Formula; Symmetry; Functional; Computed band gap Eg [eV]
Zn2Fe3VO8; C2/m, monoclinic; HSE06; 1.78